crystal	case	method	closest iodine–antimony distance, charge state +1 [Å]	distance of the I atom from the lattice site, charge +1 [Å]
rhombohedral antimony(III) telluride	iodine-for-tellurium substitution (I_Te), Wyckoff 6c, CN = 3 (Sb), d_avg = 3.00 Å	DD-RSH-CAM	3.23	0.04